Calculated properties

According to r²SCAN+rVV10//rev-vdW-DF2, the surface reaction Rh(CH2CHCH)(CO)2_ads → Rh(CO)2_ads + CH2CHCH_ads on Rh(111) with an O precoverage of 9.9 × 10¹⁴ atoms/cm² (cell cross-section 1.01 nm^2) (remark: the same calculation in rev-vdW-DF2 missed its lab check on clean surfaces' barriers; the layer rearranges into a higher form than its reference, and a lower one may exist; the search may have missed a lower arrangement of the layer; the slab's lower magnetic state isn't used; it binds differently on the clean surface; the clean surface's value is doubtful) has a change in transition-state energy from the clean surface, with both energies relative to the gas of 3.47 eV.
According to RPBE//rev-vdW-DF2, the elementary step RuCl2(CO)2* → RuCl2(CO)* + CO* on Ru(0001) at an I precoverage of 4.9 nm⁻² (1.02 nm² of surface per periodic cell) (remark: the barrier may be too low, as DFT didn't follow the whole path; it binds differently on the clean surface) has a change in transition-state energy from the clean surface, with both energies relative to the gas of 2.84 eV.
At the rev-vdW-DF2 level, the reaction MoH2Cp2* → MoH2(cyclo[CCHCHCHCH])(Cp)* + H* on Mo(110) precovered with 4.6 NH per nm² (1.75 nm² cell) (remark: this method missed its lab check on clean surfaces' barriers; the clean surface's value is doubtful) shows a change in transition-state energy from the clean surface, with both energies relative to the gas of 0.93 eV.
According to rev-vdW-DF2, the decomposition of adsorbed IrF to Ir and F adatoms on Ir(211) precovered with 11.0 × 10¹⁴ O atoms/cm² (cell cross-section 1.09 nm^2) (remark: this method missed its lab check on clean surfaces' barriers; the barrier may be too high, as the path starts above the reactants' lowest state; the layer rearranges into a higher form than its reference, and a lower one may exist; the search may have missed a lower arrangement of the layer) has a change in transition-state energy from the clean surface, with both energies relative to the gas of 1.61 eV.
At the RPBE//rev-vdW-DF2 level, the reaction Cu(dmap)2* → Cu(CH3N(CH3)CH2C(CH3)O)(dmap)* + H* on Al-terminated θ-CuAl2(001) precovered with 21.9 Cu per nm² (1.83 nm² cell, dmap: 1-dimethylamino-2-propoxide) (remark: the layer has a lower arrangement that the search missed; the barrier may be far too high, as the path may not begin at the reactant's lowest pose; the surface itself rearranges; the layer rearranges into a lower form than its reference; the layer is metastable; it binds differently on the clean surface) shows a change in transition-state energy from the clean surface, with both energies relative to the gas of 0.70 eV.
At the optB88-vdW//rev-vdW-DF2 level, the reaction H2* → 2 H* on Si-terminated C54-TiSi2(111) precovered with 8.8 Si per nm² (cell cross-section 1.36 nm^2) (remark: the same calculation in rev-vdW-DF2 missed its lab check on clean surfaces' barriers; DFT didn't follow the whole path; it binds differently on the clean surface) shows a change in transition-state energy from the clean surface, with both energies relative to the gas of 0.54 eV.
According to RPBE//rev-vdW-DF2, the reaction Ni(acac)2* → Ni(CH3C(O)CC(CH3)O)(acac)* + H* on Al/Ni-terminated NiAl(110) precovered with 2.4 CH3 per nm² (1.64 nm² cell, acac: acetylacetonate) has a change in transition-state energy from the clean surface, with both energies relative to the gas of 0.29 eV.
At the RPBE//rev-vdW-DF2 level, the splitting of surface-bound MoOCl4 into adsorbed MoCl4 and one oxygen adatom on the silicon-terminated (112) face of tetragonal MoSi2 precovered with 19.4 molybdenum atoms per square nanometer (cell cross-section 1.24 nm^2) (remark: the barrier may be far too high, as the path may not begin at the reactant's lowest pose; the surface itself rearranges; the layer rearranges into a lower form than its reference; only an estimate, as no saddle converged; the clean surface's value is doubtful) shows a change in transition-state energy from the clean surface, with both energies relative to the gas of -4.66 eV.
At the r²SCAN+rVV10//rev-vdW-DF2 level, the reaction Ni(dmap)2* → Ni(CH3N(CH3)CHCH(CH3)O)(dmap)* + H* on Ni/Si-terminated NiSi(111) precovered with 2.6 Si per nm² (1.54 nm² cell, dmap: 1-dimethylamino-2-propoxide) (remark: the same calculation in rev-vdW-DF2 missed its lab check on clean surfaces' barriers; it binds differently on the clean surface) shows a change in transition-state energy from the clean surface, with both energies relative to the gas of 0.92 eV.